Task: estimate the DFT-PBEsol result for high-temperature clinoenstatite (MgSiO3) [C2/c].
Answer: density 3.080 g/cm³, mean distance to the nearest neighbour 1.703 Å, lattice constant a 10.09 Å, lattice constant b 8.730 Å, lattice constant c 5.321 Å and β of the conventional cell 112.5 °
When MgSiO3 (enstatite, Pbca) is measured, the density is 3.2 g/cm³ (approximate value).

Task: estimate the DFT-PBEsol result for galena (PbS) [Fm-3m] (+0.75% uniaxial strain along [001]).
Answer: density 7.674 g/cm³, mean distance to the nearest neighbour 2.950 Å, shortest distance from S to its first shell of neighbours 2.950 Å, longest distance from S to its first shell of neighbours 2.974 Å and mean transverse strain -0.071 %
In experiments on unstrained PbS (galena, Fm-3m), the density is 7.58 g/cm³ (298 K, approximate).

Q: What does DFT-PBEsol give for marcasite FeTe2 [Pnnm]?
A: The density is 8.451 g/cm³, the mean distance to the nearest neighbour is 2.515 Å, the lattice constant a is 5.175 Å, the lattice constant b is 6.162 Å, the lattice constant c is 3.834 Å and the mean distance from the Te site to its 4 nearest neighbours is 2.623 Å.
When it is measured, the density is 8.094 g/cm³ (frohbergite, X-ray) and a = 5.26 Å (ε, oP6, on the paper's own axes).

Q: What does DFT-PBE give for tetragonal Sr2ScTaO6 [P4/mmm]?
A: The density is 6.045 g/cm³, the mean distance to the nearest neighbour is 2.150 Å, the lattice constant a is 4.071 Å, the lattice constant c is 8.239 Å and the mean distance from the Sc site to its 6 nearest neighbours is 2.078 Å.

Q: What does DFT-PBE give for rhombohedral Hf8C5 [R-3m]?
A: The density is 12.41 g/cm³, the mean distance to the nearest neighbour is 2.275 Å, the lattice constant a is 6.564 Å, the lattice constant c is 16.01 Å and the mean distance from the Hf site to its first shell of neighbours is 2.288 Å.

Q: What does DFT-PBEsol give for tetragonal NaAgSe [P4/nmm]?
A: The density is 5.485 g/cm³, the mean distance to the nearest neighbour is 2.827 Å, the lattice constant a is 4.200 Å, the lattice constant c is 7.201 Å and the mean distance from the Ag site to its 4 nearest neighbours is 2.755 Å.

Task: estimate the DFT-PBE result for Co3RuGeSi3 [R3].
Answer: density 7.559 g/cm³, mean distance to the nearest neighbour 2.346 Å, lattice constant a 6.422 Å, lattice constant c 8.023 Å and mean distance from the Ru site to its 13 nearest neighbours 2.636 Å

Task: estimate the DFT (r2SCAN) result for monoclinic Ga6NSb5 [Cm].
Answer: density 5.670 g/cm³, mean distance to the nearest neighbour 2.415 Å, lattice constant a 15.52 Å, lattice constant b 4.165 Å, lattice constant c 9.833 Å and β of the conventional cell 106.4 °